MEAM (force field) predicts that 2H-SiC (space group P63mc) (started as wurtzite) has an energy difference ΔE with respect to the P3m1 phase of 3.31 meV atom⁻¹.